First-principles data

Within HLE17, a (010)-oriented film of Y2GeAs (about 11 Å thick (on the ordered crystal's own axes), with Sc for the outermost Y) (remark: doubtful: the run may have ended in a false, metastable or unconverged electronic or spin state) is found to have a DOS near E_F (about ±0.2 eV) of 0.522 states/eV per atom.

tetragonal Pt2TaMg (1 1 0) (space group P4/mmm) (8.1 Å film) was studied in DFT-r2SCAN, where its DOS near E_F (about ±0.2 eV) equals 0.596 states/eV per atom.

Within DFT-PBEsol, rhombohedral Rh2BaSb (11-20) (space group R-3m) (9.0 Å film) is found to have a DOS near E_F (about ±0.2 eV) of 0.535 states/eV per atom.

Within DFT-r2SCAN, the (100) surface of beta-MoGe2 (space group I4/mmm) (4.9 Å film) is found to have a DOS near E_F (about ±0.2 eV) of 0.508 states/eV per atom.

Within DFT-r2SCAN, tetragonal IrTa8 (1 1 0) (space group I4/mmm) (20.5 Å film) is found to have a DOS near E_F (about ±0.2 eV) of 0.918 states/eV per atom.

The (001) surface of VAl12 (space group Im-3) (7.5 Å film) was studied in DFT (LDA) (remark: doubtful), where its DOS near E_F (about ±0.2 eV) equals 0.479 states/eV per atom.

Within r²SCAN+SOC, the (10-10) surface of La3RhPt2In3 (space group P-62m) (19.9 Å film) is found to have a DOS near E_F (about ±0.2 eV) of 0.679 states/eV per atom.

Within DFT-PBEsol, a (001)-oriented film of Ni5Pt6Mo (about 11 Å thick ({110} on the underlying tetragonal axes)) is found to have a DOS near E_F (about ±0.2 eV) of 1.216 states/eV per atom, a spin polarization near the Fermi level of -33.07 % and a largest single-site spin moment (m_max) of 0.527 Bohr magnetons.

monoclinic Bi2GaIn6 (1 0 0) (space group C2/m) (9.2 Å film) was studied in r²SCAN+D4+SOC, where its DOS near E_F (about ±0.2 eV) equals 0.481 states/eV per atom.

The (110) surface of Ba3O2 (space group I41md) (5.5 Å film) was studied in TM, where its DOS near E_F (about ±0.2 eV) equals 0.592 states/eV per atom.

Within HISS, trigonal NiCo2Fe3 (11-20) (space group P3m1) (7.3 Å film) (remark: not the ground state; doubtful: the cells may be in different spin or electronic states, so their differences needn't come from the stated change) is found to have a DOS near E_F (about ±0.2 eV) of 0.185 states/eV per atom and a spin polarization near the Fermi level of 20.07 %.

Within DFT-r2SCAN, a (100) film of Sc2Te (about 8 Å thick, with Al for the outermost Sc) is found to have a DOS near E_F (about ±0.2 eV) of 1.019 states/eV per atom.

orthorhombic IrZrSi (1 0 0) (space group Pnma) (13.0 Å film) was studied in SCAN+rVV10, where its DOS near E_F (about ±0.2 eV) equals 0.612 states/eV per atom.

hexagonal Bi2Ti6P (10-10) (space group P-62m) (6.3 Å film) was studied in HSEsol+SOC, where its DOS near E_F (about ±0.2 eV) equals 0.675 states/eV per atom.

A (110) film of Sc2PdCu2 (about 12 Å thick (on the ordered crystal's own axes), with Ni for the outermost Cu) was studied in DFT-PBEsol, where its DOS near E_F (about ±0.2 eV) equals 0.548 states/eV per atom.

trigonal Cu2Pt (11-20) (space group P-3m1) (4.0 Å film) was studied in DFT-r2SCAN, where its DOS near E_F (about ±0.2 eV) equals 0.796 states/eV per atom.